compound	symmetry	case	functional	remark	result
WSeTe	-	sheet, +2.4% biaxial strain in its plane	Stillinger-Weber (force field)	-	strain energy 14.69 meV atom⁻¹; mean in-plane stress (σxx + σyy)/2 (negative in compression) 2.765 N/m
Ti-Ta-W-Mo compound TiTaW2Mo4	P4/mmm, No. 123	ε_biax = +1.5% in the (001) plane	PET-OMAD-S (machine-learned potential)	-	strain energy 8.409 meV atom⁻¹; direction-averaged in-plane stress σip (positive for tension) 5.709 GPa
BiSbTe3	-	freestanding sheet, biaxially strained in plane by -0.5%	PBEsol+D3(BJ)	-	strain energy 0.415 meV atom⁻¹; mean in-plane stress (σxx + σyy)/2 (negative in compression) -0.405 N/m
Fe-Co-Pt compound FeCo6Pt7	P4/mmm, No. 123	ε_biax = -0.5% in the (001) plane	MACE-MPA-0 (machine-learned potential)	-	strain energy 0.671 meV atom⁻¹; direction-averaged in-plane stress σip (positive for tension) -1.610 GPa
CrGeTe3	-	freestanding sheet, biaxially strained in plane by -1.2%	MACE-MPA-0 (machine-learned potential)	-	strain energy 2.587 meV atom⁻¹; mean in-plane stress (σxx + σyy)/2 (negative in compression) -0.851 N/m
C54 TiSi2	Fddd	+2% biaxial strain in the (001) plane, other dimensions held	DFT (LDA)	doubtful	strain energy 11.47 meV atom⁻¹
cadmium tin fluoride CdSnF6	R-3, No. 148	+4.5% (0001) biaxial strain, out-of-plane dimension fixed	DFT-PBE	doubtful	strain energy 4.393 meV atom⁻¹
cubic CdSe	F-43m, No. 216	ε_biax = +0.75% in the (111) plane	PBE+D4	-	strain energy 0.811 meV atom⁻¹; direction-averaged in-plane stress σip (positive for tension) 0.598 GPa
iron nitride Fe3N	P6_322, No. 182	ε_biax = -1% in the (11-20) plane	DFT-PBEsol	doubtful	strain energy 2.433 meV atom⁻¹
beta-ClCu	-	+0.8% [1-100] uniaxial strain	r²SCANh	doubtful: it includes the strain energy of another functional's geometry	strain energy 0.367 meV atom⁻¹
ordered NbAs0.5P0.5	Cc, No. 9	ε_biax = -1.6% in the (001) plane	DFT-r2SCAN	-	strain energy 10.03 meV atom⁻¹; direction-averaged in-plane stress σip (positive for tension) -5.657 GPa
PtSSe	-	freestanding sheet, biaxially strained in plane by -1%	GFN1-xTB (tight binding)	-	strain energy 1.741 meV atom⁻¹; mean in-plane stress (σxx + σyy)/2 (negative in compression) -0.730 N/m